Calculated properties

Compound & Space group & System & Functional & Remark & Result \\
\hline
a-InGaZnO$_4$ cooled at a rate of 3 × 10¹² K/s & - & O atom (bonded to 1 Ga and 3 Zn; 3.26 Å from the defect) at an O vacancy with one H 3.6 Å away (charge -1; as H on metal; the missing O was bonded to 2 In and 1 Zn; the metals nearest to the vacant site are Zn at 1.4 Å, Ga at 1.5 Å, In at 2.4 Å, Zn at 2.9 Å and Zn at 3.5 Å) & LAK on r2SCAN geometries & such values missed their lab check; a learned potential made the glass; metals trap two of the electrons, and in HSE06 such forms are almost never as stable as charge +1; the sign means little, as η is near 1 & quadrupole coupling C_Q of ¹⁷O -2.30 MHz \\
amorphous InGaZnO_x (In/Ga/Zn molar ratio 2/1/3) & - & O atom (bonded to 2 In, 1 Ga and 2 Zn at 1.97 to 2.58 Å), non-defective cell, melt-quench realization 6 & r2SCAN with semicore states & such values missed their lab check; a learned potential made the glass & quadrupole coupling C_Q of ¹⁷O 1.74 MHz \\
α-aluminum oxide & No. 167 & Rh at an interstitial site, ground-state structure at each charge state q & HSE06 & not checked against measurements & relaxation volume (charge +2, Fermi level at the valence band top) 16.6 Å³; relaxation volume (charge +2, Fermi level at the conduction band bottom) 33.0 Å³ \\
bare GaN(10-10) & - & reaction TiCl4 → TiCl3* + Cl* (dissociative adsorption), simulation box cross-sectional area: 0.99 nm2 & RPBE//r2SCAN+rVV10 & r2SCAN+rVV10 missed its lab check on barriers; a higher saddle may lie on the way; other bonds change too; the saddle covers only a later part of the step; the saddle covers only part of the step & reverse barrier 0.25 eV \\
Ga-Zn-O in the amorphous phase (Ga:Zn at. ratio 1:2) & - & Zn atom (neighbours O at 1.89, 1.95 and 2.09 Å; H at 1.61 Å; nearest metal Zn at 2.89 Å; 1.61 Å from the defect) at interstitial H (charge -1; as H on metal; nearest metals Zn at 1.6 Å, Zn at 1.6 Å, Ga at 3.0 Å, Zn at 3.5 Å and Zn at 3.6 Å) & LAK on r2SCAN geometries & such values missed their lab check; a learned potential made the glass; usually not the lowest form at this charge; includes a lasting rearrangement of the glass & quadrupole coupling C_Q of ⁶⁷Zn 23.4 MHz; field-gradient asymmetry η 0.51 \\
indium in fcc copper at the (111)/($\bar{1}$$\bar{1}$5)[1$\bar{1}$0] asymmetric tilt boundary (Σ = 9) & - & area per solute atom of 1.00 nm² & r2SCAN & not checked against measurements & free-surface segregation energy from a substitutional site in bulk Cu (negative if bound) (solute at its most stable site on either fracture surface) -1.29 eV \\
rutile GeO2 & P42/mnm & As on Ge's site next to a vacancy of Ge, charge -2, spin 1/2, about C1 symmetry, nucleus: O with 2 Ge at 1.77 Å, 2.78 Å from the atom with the most spin & HSE06 & - & principal ¹⁷O hyperfine value (smallest in size) -2.94 MHz; principal ¹⁷O hyperfine value (middle in size) -3.05 MHz; principal ¹⁷O hyperfine value (largest in size) -11.2 MHz; core-polarization part of the isotropic ¹⁷O hyperfine coupling 1.96 MHz \\
GaAs (gallium arsenide) & No. 216 & ordered substitutional alloy with Ge occupying 1/8 of the Ga sites, neutral Ga$_7$GeAs$_8$ supercell, space group F$\bar{4}$3m, (111)[11$\bar{2}$] shear, all other stress components relaxed & PBEsol & - & true shear stress (at 1.4% shear strain) 0.32 GPa; true shear stress (at 3.5% shear strain) 0.72 GPa; true shear stress (at 7% shear strain) 1.34 GPa; true shear stress (at 10.5% shear strain) 1.86 GPa; true shear stress (at 14% shear strain) 2.36 GPa; true shear stress (at 17.5% shear strain) 2.84 GPa \\
reaction TiCpCl3(g) + 1/2 Si2Cl6(g) + 7/2 H2(g) → TiSi(s) + CpH(g) + 6 HCl(g) & - & - & ωB97M(2) with measured sublimation enthalpies and rev-vdW-DF2's formation energy of the solid & the same calculation in ωB97M-V missed its lab check & reaction enthalpy at 298 K 5.03 eV \\
BP (F-43m) with Be on 6.25% of the B sites (2.7×10²¹ cm⁻³) & - & periodic array of neutral dopants, at the undoped r2SCAN lattice, no spin-orbit coupling & r2SCAN & the same calculation in HSE06 missed its lab check & optical effective mass (undoped host with as many holes in rigid bands) 0.446 m_e; unscreened plasma energy (undoped host with as many holes in rigid bands) 2.88 eV \\
rock salt AlN with Sr on 8.33% of the cation sites and Ti on 8.33% of the cation sites & - & stress-free, one quasi-random Al40Sr4Ti4N48 cell & HSE06 on r2SCAN+rVV10 geometries & the same calculation in r2SCAN+rVV10 missed its lab check & energy relative to the wurtzite phase 377.7 meV per formula unit \\
SrNbO$_3$(001)/wz-GaN(0001)/SrNbO$_3$(001) heterostructure in short circuit with NbO$_2$ electrode termination at both interfaces & - & 8-cation-layer film, cubic perovskite SrNbO$_3$ coherently strained to the film, monodomain & RPBE on r2SCAN+rVV10 geometries & the same calculation in r2SCAN+rVV10 missed its lab check; an interface reacted; sensitive to the k-mesh; includes any change in the interface's bonding & change in the electron barrier on polarization switching (pointing away from the electrode minus toward it) -0.18 eV \\
reaction Ni(dmap)2(g) + 2 SiH4(g) → NiSi2(s) + Hdmap(g) + CH3N(CH3)CH2C(CH3)O(g) + 4 H2(g) & - & Hdmap: 1-dimethylamino-2-propanol, dmap: 1-dimethylamino-2-propoxide & ωB97M(2) with measured sublimation enthalpies and rev-vdW-DF2's formation energy of the solid & the same calculation in ωB97M-V missed its lab check & reaction enthalpy at 298 K -0.54 eV \\
CH$_3$CH$_2$OH* → CH$_3$CHOH* + H* on Mo(110) precovered with 4.5 N(CH$_3$)$_2$/nm² & - & slab area 1.12 × 10⁻¹⁴ cm² per cell & harmonic transition-state theory on optB88-vdW//rev-vdW-DF2 & the same calculation in rev-vdW-DF2 missed its lab check on clean surfaces' barriers; the layer rearranges into a higher form than its reference, and a lower one may exist & log10 of the forward rate constant in s⁻¹ (200 °C) 4.0; log10 of the forward rate constant in s⁻¹ (300 °C) 5.2; log10 of the forward rate constant in s⁻¹ (400 °C) 6.1; log10 of the backward rate constant in s⁻¹ (300 °C, per site at unit coverages) 5.4; log10 of the reaction probability per collision from the gas (300 °C, if the layer doesn't block it) -6.8 \\
TaN (tantalum nitride) & No. 189 & I$_{i}$ diffusion, kick-out ground state (I substituting for N, the N ejected), highest-energy transition state for diffusion along [001], 6 Ta and 8 N neighbours of I, Ta atoms pushed off their sites & r2SCAN & - & Bader charge of I -0.26 e; Bader volume of I 19.8 Å³ \\
In-Ga-O in the amorphous phase (In:Ga at. ratio 2:1) & - & Ga atom (bonded to 5 O; 2.95 Å from the defect) at interstitial H (charge -1; as a hydroxyl; nearest metals In at 2.4 Å, In at 2.5 Å, In at 2.5 Å, In at 2.6 Å and Ga at 3.0 Å) & r2SCAN & such values missed their lab check; a learned potential made the glass; metals trap two of the electrons, and in HSE06 such forms are almost never as stable as charge +1; includes a lasting rearrangement of the glass & quadrupole coupling C_Q of ⁷¹Ga 11.3 MHz; field-gradient asymmetry η 0.58 \\
protonolysis reaction MoI$_4$(g) + HCOOH(g) → Mo(HCOO)I$_3$(g) + HI(g) & - & - & ωB97X-D3(BJ) & - & Mo-O distance (new bond in the first product) 2.00 Å; Mo-O Mayer bond order (new bond in the first product) 1.06; Hirshfeld charge on the Mo in the first product 0.48 e; H-I distance (new bond in the second product) 1.61 Å; H-I Mayer bond order (new bond in the second product) 0.99 \\
solid Fe(C6H4N)(C5H5) (C6H4N has SMILES [N-]=C=C1C=CC=C1) & - & molecular crystal, space group P212121, 4 formula units per primitive cell & PBE0-D4//rev-vdW-DF2 & the same calculation in rev-vdW-DF2 missed its lab check on differences between like compounds & static sublimation energy (no vibrations) 92.9 kJ/mol; sublimation enthalpy at 298 K 87.2 kJ/mol; D4 dispersion part of the static sublimation energy 84.6 kJ/mol \\
the reaction Ru(CH3)Cl3* + H* → RuCl3* + CH4* on Al/Ru-terminated RuAl(110) & - & - & r2SCAN+rVV10//rev-vdW-DF2 & the same calculation in rev-vdW-DF2 missed its lab check; the saddle is only one stage's, and another may be higher; DFT didn't follow the whole path; the slab's lower magnetic state isn't used & activation barrier from the separately adsorbed reactants 1.11 eV \\
Q³ α-cristobalite SiO$_2$(101) surface (4.9 SiOH nm⁻²) & - & band of the bend of OH bonded to Si (mixed with the Si-O stretch of OH bonded to Si; motion of the slab's own bonds; 2 modes per cell) at the reacting site before the step O-H* + SiMe3(OEt) → O-SiMe2(OEt)* + CH4, computational cell 1.6 nm² in area & rev-vdW-DF2 & not checked against measurements & infrared intensity (per cell, field normal to the surface) 16 km/mol \\
vapor-phase ligand metathesis of AlH$_2$F with BH$_3$ giving AlH$_3$ and BH$_2$F & - & - & CCSD(T)//ωB97X-D3(BJ) & not checked against measurements & reaction enthalpy at 298 K 43.5 kJ/mol \\
the gas-phase dissociative electron attachment e⁻ + Mo(C2Me2)(CO)5 → Mo(C2Me2)(CO)4⁻ + CO & - & C2Me2: 2-butyne & PBE0-D3(BJ)//ωB97X-D3(BJ) & not checked against measurements & thermochemical threshold energy at 0 K 0.07 eV \\
F-terminated wurtzite ZnO(10$\bar{1}$0) with 11.9 F/nm² & - & ligand transfer F* + AlF(CH3)2 → CH3* + AlF2(CH3), which hands CH3 to a top Zn atom (originally bonded to 4 F and 1 O), periodic surface cell, 1.34 nm² in area & HSE06-D3(BJ)//r2SCAN+rVV10 & not checked against measurements; the surface is metastable, as it has a lower form & adsorption energy before reaction (negative if bound) -1.69 eV; reaction energy (from the separated reactants to the separated products) -0.41 eV; reaction energy (from the separated reactants to the adsorbed products, before desorption) -2.05 eV; desorption energy of the gaseous product 1.63 eV; reaction energy (from the separated reactants to the separated products, in the surface's lowest form found) -0.47 eV \\
ordered Hf$_{0.5}$Zr$_{0.5}$O$_2$ & No. 7 & Sr–W complex (Sr$_{Hf}$–W$_{Hf}$), polar orthorhombic phase, Hf and Zr in alternate (001) planes, charge -2, spin 1, about C1 symmetry, nucleus: Hf with 7 O at 2.04 to 2.24 Å, 3.47 Å from the atom with the most spin & DD-PBE0 on HSE06 geometries & - & net spin on the atom (in its Voronoi cell) 0.004 electrons \\
amorphous In-Ga oxide (In:Ga = 3:1) & - & O atom (bonded to 3 In and 1 Ga; to 3 In without the defect; 3.20 Å from the defect) at interstitial H (charge -1; as a hydroxyl; nearest metals In at 2.6 Å, In at 2.6 Å, In at 2.9 Å, In at 3.2 Å and In at 3.5 Å) & HSE06 on r2SCAN geometries & such values missed their lab check; a learned potential made the glass; metals trap two of the electrons, and in HSE06 such forms are almost never as stable as charge +1 & quadrupole coupling C_Q of ¹⁷O 2.64 MHz \\
amorphous In-Zn oxide (In:Zn = 2:1) & - & O atom (bonded to 2 In and 2 Zn; 3.80 Å from the defect) at an O vacancy holding two H (charge +2; as one H on metal and a hydroxyl; the missing O was bonded to 4 In; nearest metals In at 1.9 Å, In at 2.0 Å, In at 2.4 Å, In at 2.6 Å and In at 3.3 Å) & HSE06 on r2SCAN geometries & such values missed their lab check; a learned potential made the glass; includes a lasting rearrangement of the glass & quadrupole coupling C_Q of ¹⁷O -3.06 MHz \\
c-BN:Si (F-43m) with Si_B on 1.56% of B sites, 1.3×10²¹ cm⁻³ & - & without spin-orbit coupling, periodic arrangement of neutral dopant atoms, undoped bulk r2SCAN cell dimensions & r2SCAN & not checked against measurements & number of free electrons per dopant 1 \\
germanium-I & - & N–Sn complex (N$_{Ge}$–Sn$_{Ge}$), total magnetic moment 1 μB for q = 0 and 0 μB for q = -1 & HSE06 + one-dimensional multiphonon theory & one vibration describes it poorly; from an extrapolated curve; such values missed their lab check badly, and real capture can be far faster & direct multiphonon capture cross-section at 300 K (hole capture at charge -1) 5.9e-14 cm²; direct multiphonon capture cross-section at 150 K (hole capture at charge -1) 1.4e-13 cm²; direct multiphonon capture cross-section at 450 K (hole capture at charge -1) 3.4e-14 cm²; direct multiphonon capture coefficient at 300 K (hole capture at charge -1) 1.1e-06 cm³/s; activation energy of the capture cross-section near 300 K (hole capture at charge -1) -0.03 eV \\
tetragonal SrTiO3 & I4/mcm & Co on Ti's site, charge 0, spin 1/2, about C1 symmetry, nucleus: Sr with 12 O at 2.68 to 2.83 Å, 3.33 Å from the atom with the most spin & HSE06 & some of the distortion may be the host's own; the isotropic part lacks core polarization & isotropic ⁸⁷Sr hyperfine coupling a -1.71 MHz; axial ⁸⁷Sr hyperfine coupling b (A∥ = a + 2b) -0.34 MHz \\
bare monoclinic ZrO2(-111) & - & ordered monolayer of the thiol C12H23F3S (R-SH → RS* + H*, R = 12,12,12-trifluorododecyl, H* on a surface anion) & r2SCAN+rVV10 on rev-vdW-DF2 geometries & this kind of calculation missed its lab check; at one density or more, protons moved, so the layer isn't quite the equation's product & packing density with the lowest energy per molecule (out of 2.25 and 4.51) 2.25 molecules/nm² \\
protonolysis reaction Ni(CH$_2$CHCH$_2$)$_2$(g) + HBr(g) → Ni(CH$_2$CHCH$_2$)Br(g) + CH$_3$CHCH$_2$(g) & - & - & ωB97M-V//ωB97X-D3(BJ) & - & Eckart tunneling factor at the highest transition state (100 °C) 1.4; Eckart tunneling factor at the highest transition state (200 °C) 1.2; Eckart tunneling factor at the highest transition state (300 °C) 1.2; Eckart tunneling factor at the highest transition state (400 °C) 1.1 \\
Ta2C & P-3m1 & interstitial B, another low site, B takes a site of C and pushes that atom out, B next to 6 Ta and 1 C, host C displaced off the lattice sites, 0.11 Å from the nearest ideal C site & r2SCAN & - & Bader charge of B -1.53 e; Bader volume of B 10.6 Å³ \\